DFT results

compound & system & functional & remark & quadrupole coupling C_Q of ¹⁷O [MHz] & field-gradient asymmetry η \\
\hline
InGaZnO$_4$ (amorphous, low density, 5.53 g/cm³) & O atom (bonded to 1 In, 1 Ga and 1 Zn; 3.50 Å from the defect) at an O vacancy holding two H (charge 0; as two H on metals; the missing O was bonded to 4 In; nearest metals In at 2.1 Å, In at 2.3 Å, In at 2.3 Å, In at 2.5 Å and Zn at 3.5 Å) & DFT-r2SCAN & such values missed their lab check; a learned potential made the glass; the structure isn't a minimum in HSE06 & 5.71 & 0.23 \\